{"compound": "monoclinic GaLiSi2O6", "space_group": "No. 14", "method": "HSE06", "calculated smallest direct gap [eV]": 6.58, "calculated electronic band gap Eg with SOC included [eV]": 6.58}
{"compound": "trigonal Ga2TlF9", "space_group": "No. 150", "method": "r2SCAN", "cell volume per atom [Å^3/atom]": 12.7}